DFT results

Q: What does optB88-vdW//rev-vdW-DF2 give for the dissociation of adsorbed BCl into adsorbed B and Cl on Rh(100) (remark: not checked against measurements)?
A: The reaction energy with each species adsorbed separately is -0.63 eV.